DFT results

compound & space group & system & theory & remark & result \\
\hline
Al2 As3 Ga4 P3 & P$\bar{4}$m2 & +4.5% uniaxial strain along [100], other dimensions held & DFT-r2SCAN & - & mean distance to the nearest neighbour 2.424 Å; shortest distance from As to its first shell of neighbours 2.453 Å; longest distance from As to its first shell of neighbours 2.494 Å \\
Cu2 In2 S3 Te1 & C2 & - & DFT-r2SCAN & - & energy of formation -0.56 eV/atom \\
Cu2 Ge1 Mg1 Te4 & I$\bar{4}$2m & at 6 GPa & HISS & - & calculated band gap 1.38 eV \\
Ag1 Al1 Ti2 & P4/mmm & - & DFT-PBEsol & without LO-TO splitting & top optical phonon 319 cm-1 \\
Ga1 Ir2 W1 & P4/mmm & on the lattice of TaIr2Ga & WC & - & density of states within about 0.2 eV of the Fermi level 0.324 states/eV per atom; mean Fermi velocity 6.749 10⁵ m/s \\
Ge1 Si2 & I4$_{1}$/amd & +1% uniaxial strain along [100] & DFT-PBEsol & - & lowest optical phonon at the zone centre (negative if imaginary) 95.87 cm⁻¹; mean lattice thermal conductivity at 300 K 54.89 W/(m K); lattice thermal conductivity across the c axis at 300 K 62.16 W/(m K); mean lattice thermal conductivity at 300 K with a single isotope of each element 62.90 W/(m K) \\
C5 Si3 Ti2 & Imm2 & - & DFT-r2SCAN & doubtful & hole mass (harmonic mean over directions) 0.773 m_e \\
Ni1 O3 Zr1 & R$\bar{3}$ & +1.5% biaxial strain in the (10-10) plane, other dimensions held & MACE-MPA-0 (machine-learned potential) & - & energy relative to the unstrained cell 5.179 meV/atom; mean in-plane stress, positive in tension 4.478 GPa \\
LaFClI & R3m & +1.5% biaxial strain in the (0001) plane & rVV10 & - & energy relative to the unstrained cell 4.526 meV/atom; mean in-plane stress, positive in tension 1.702 GPa \\
Au6 Mg1 Pd1 & I4/mmm & - & WC & doubtful: it includes the strain energy of another functional's geometry & energy of formation -0.25 eV/atom \\
B4 Co6 Gd1 La1 & P6/mmm & - & DFT-PBEsol & - & Poisson's ratio (Hill average) 0.276; longitudinal speed of sound in a polycrystal 6.430 km/s; transverse speed of sound in a polycrystal 3.576 km/s; elastic Debye temperature 535.9 K \\
N2 Sc1 Y1 & Cmmm & - & DFT-PBEsol & doubtful & lowest optical phonon at the zone centre (negative if imaginary) -61.22 cm⁻¹ \\